compound, symmetry, case, method, remark, result
VNb2CN2, I4/mmm, on the lattice of TiNb2CN2, r2SCAN, -, mean nearest-neighbor separation 2.110 Å; average distance from the V site to its 6 nearest neighbors 2.196 Å
FePt₂In, P4/mmm, -, PBEsol+SOC, not the ground state, mean density of states in a window of roughly ±0.2 eV centred on EF 0.704 states/eV per atom; largest atomic spin magnetic moment 2.968 Bohr magnetons; max. abs. orbital moment on a single atom 0.061 Bohr magnetons